gas-phase reaction Hf(CH3O)3Cp + Si(OH)(NH2)3 → Hf(OSi(NH2)3)(CH3O)2Cp + CH3OH, second reactant: a molecular model of a silanol on nitride; surface modeled: silicon nitride
functional: transition-state theory with Eckart tunneling on PBE0-D3(BJ)//ωB97X-D3(BJ)
remark: not checked against measurements; overstated, as the saddle lies below the reactants
log₁₀ of the second-order rate constant (cm³ molecule⁻¹ s⁻¹) in the infinite-pressure limit at 100 °C: -13.1
log₁₀ of the second-order rate constant (cm³ molecule⁻¹ s⁻¹) in the infinite-pressure limit at 200 °C: -14.0
log₁₀ of the second-order rate constant (cm³ molecule⁻¹ s⁻¹) in the infinite-pressure limit at 300 °C: -14.6
log₁₀ of the second-order rate constant (cm³ molecule⁻¹ s⁻¹) in the infinite-pressure limit at 400 °C: -14.9

gas-phase silylation Ti(N(CH3)2)2Cl2 + SiH4 → Ti(N(CH3)2)2(SiH3)Cl + HCl
functional: transition-state theory with Eckart tunneling on r2SCAN-D4//ωB97X-D3(BJ)
remark: not checked against measurements
log₁₀ of the second-order rate constant (cm³ molecule⁻¹ s⁻¹) in the infinite-pressure limit at 100 °C: -39.3
log₁₀ of the second-order rate constant (cm³ molecule⁻¹ s⁻¹) in the infinite-pressure limit at 200 °C: -33.9
log₁₀ of the second-order rate constant (cm³ molecule⁻¹ s⁻¹) in the infinite-pressure limit at 300 °C: -30.2
log₁₀ of the second-order rate constant (cm³ molecule⁻¹ s⁻¹) in the infinite-pressure limit at 400 °C: -27.7